{"formula": "gas-phase reaction Ni(triaz)2 → Ni(triaz) + triaz", "case": "triaz: 1,3-diisopropyltriazenido", "xc": "PBE0-D3(BJ)", "remark": "a ground state's spin is unsure", "minimum Ni-N distance to the leaving ligand in the reactant [angstrom]": 1.892, "longest Ni-N bond length to the leaving ligand in the reactant [angstrom]": 1.924, "total Wiberg-Mayer bond order to the leaving ligand": 0.88, "Bader fragment charge of the leaving ligand before dissociation [e]": -0.49, "vertical bond dissociation energy, electronic energy only [kJ/mol]": 384}